| Compound | Space group | Functional | Remark | Minimum optical phonon frequency ω_min at the Γ point (imaginary modes negative) [cm^-1] |
|---|---|---|---|---|
| TaHf₂C₂N | P3m1, trigonal | MACE-MPA-0 (machine-learned potential) | - | 79.31 |
| Ga₅Co₄Mn | P4/mmm, tetragonal | MACE-MPA-0 (machine-learned potential) | - | 68.46 |
| AlZn₄Ti₅ | P4/mmm, tetragonal | PBEsol | - | 71.79 |
| Pt₂ZrSi₂ | P4/nmm, tetragonal | PET-OMat-S (machine-learned potential) | - | 48.33 |
| Ag₄BaAs₂ | P4₂/mnm, tetragonal | PBEsol | - | 52.89 |
| AlGa₂As₃ | P31m, trigonal | PET-MAD-S 1.6 (machine-learned potential) | - | 67.59 |
| WAg₂Se₄ | I-42m, tetragonal | rVV10 | - | 37.87 |
| AuSbTe | C2/c, monoclinic | PBEsol | doubtful: it relaxed to a cell whose proportions differ from the given one's by over 8% | 35.65 |